Q: What does r²SCAN give for Rb2BeSiO4 in Fddd?
A: The average net Bader charge per Rb atom is 0.88 e, the average net Bader charge per Be atom is 1.75 e, the average net Bader charge per Si atom is 3.28 e and the average net Bader charge per O atom is -1.70 e.

Task: estimate the r²SCAN result for CaLa3Ir2 in Ibam (remark: metallic, and in good metals electrons carry most of the heat).
Answer: ratio of bulk modulus to shear modulus 4.90, speed of longitudinal sound waves 3.18 km s⁻¹, transverse sound velocity 1.27 km s⁻¹, Debye sound velocity v_D 1.44 km s⁻¹, Debye temperature 138 K and minimum lattice thermal conductivity 0.33 W/mK

Task: estimate the r²SCAN result for Y2PtAgAl4 in Amm2.
Answer: nearest-neighbour Pt–Al distance 2.59 Å, shortest Al–Al distance 2.62 Å, nearest-neighbour Ag–Al distance 2.64 Å, nearest-neighbour Y–Pt distance 2.91 Å and nearest-neighbour Y–Ag distance 2.93 Å

Q: What does r²SCAN give for Ba2InGa4Al3 in P-4m2 (remark: metallic, and in good metals electrons carry most of the heat)?
A: The ratio of bulk modulus to shear modulus is 1.50, the speed of longitudinal sound waves is 4.37 km s⁻¹, the transverse sound velocity is 2.59 km s⁻¹, the Debye sound velocity v_D is 2.87 km s⁻¹, the Debye temperature is 298 K and the minimum lattice thermal conductivity is 0.65 W/mK.

Task: estimate the r²SCAN result for WCo3 in P-6m2 (remark: elastically unstable).
Answer: crystal density 12.2 g/cm³

Task: estimate the r2SCAN+rVV10 result for Fr6At2Br3 in C2/m.
Answer: magnetization M 0.07 μB/atom

Task: estimate the r2SCAN+rVV10 result for C4H2Cl2N4O2 in C2/c.
Answer: theoretical minimum direct band gap 2.75 eV

Task: estimate the r2SCAN+rVV10 result for C6H6ClO2PSn in P-1.
Answer: electron DOS mass m_de 3.6 mₑ, conduction band effective density of states N_c at 300 K 1.7e+20 per cm³, gap to the next-higher conduction band 0.18 eV, effective mass of holes 8.5 mₑ, hole DOS mass m_dh 6.4 mₑ and effective density of states in the valence band at 300 K 4.1e+20 per cm³